DFT results

Compound	Space group	Case	Method	Result
Fe3Co	P4/mmm	(3 1 1)-oriented surface	r2SCAN	γ_surf 2.81 J/m2
Ni2GaAl2	P-3m1	-	r2SCAN	shear modulus of elasticity 94 GPa; Young modulus 232 GPa
MgZr2O5	Cmcm	-	r2SCAN	aa component of the lattice thermal conductivity tensor at 300 K (BTE with r2SCAN force constants) 10.37 W/(m K); component of the lattice thermal conductivity tensor along b at 300 K (DFT-r2SCAN, BTE) 8.06 W/(m K); κ_L,c(300 K) from DFT (r2SCAN) + phonon BTE 10.08 W/(m K); phonon MFP at 50% of cumulative κ_L at 300 K from the Boltzmann transport equation with r2SCAN 76.6 nm; Tr(κ_L)/3 of the isotopically pure material at 300 K (BTE, r2SCAN functional) 9.57 W/(m K); τ_4ph⁻¹/τ_tot⁻¹ for heat-carrying modes (r2SCAN-BTE, T = 300 K) 8.1 %
NaAu4Ga2	P21/c	-	r²SCAN, with independent particles	thin-film extinction coefficient (k) at λ = 193 nm 1.46; real part of the film's complex refractive index at 193 nm 1.23